## InGa2Sb3 in Cm, (010) surface, 13.5 Å film
DFT (PBEsol) results
electron affinity χ: 3.8 eV